| Formula | Space group | Case | Method | Mean distance from B to 4 O neighbours (for the defect's B) [Å] |
|---|---|---|---|---|
| HfSiO4 | I41/amd, no. 141 | B_Si defect, charge -1, D2d symmetry | HSE06 at r2SCAN's lattice | 1.508 |